{"formula": "reaction Ru(CH3)Cp(CO)2(g) + 3 N2H4(g) → Ru(s) + 6 HCN(g) + 2 CO(g) + 7 H2(g)", "xc": "optB88-vdW//rev-vdW-DF2", "remark": "this method missed its lab check, putting depositions too far uphill", "reaction energy (electronic) [eV]": 7.89, "Gibbs free energy change at 200 °C for gaseous reactants and products each at 1 bar [eV]": -1.42, "Gibbs free energy change at 300 °C for gaseous reactants and products each at 1 bar [eV]": -2.95, "Gibbs free energy change at 400 °C for gaseous reactants and products each at 1 bar [eV]": -4.49}
{"formula": "reaction MoH2Cp2(g) + 5 HCHO(g) → Mo(s) + 5 C2H2(g) + 5 CO(g) + 6 H2(g)", "xc": "RPBE//rev-vdW-DF2", "remark": "this method missed its lab check, putting depositions too far uphill", "reaction energy (electronic) [eV]": 11.31, "Gibbs free energy change at 200 °C for gaseous reactants and products each at 1 bar [eV]": 3.04, "Gibbs free energy change at 300 °C for gaseous reactants and products each at 1 bar [eV]": 1.59, "Gibbs free energy change at 400 °C for gaseous reactants and products each at 1 bar [eV]": 0.13}